pyrochlore KNbO3 / r²SCAN / unit-cell edge length a: 10.59 angstrom